Calculated properties

formula  symmetry  method  ρ_calc [g/cc]  mean NN distance [Å]  lattice constant a [Å]  c lattice constant [Å]  average Cd-site bond length (4 nearest neighbors) [Å]
Cd6S3SeTe2  #156  r2SCAN  5.267  2.627  4.346  21.30  2.667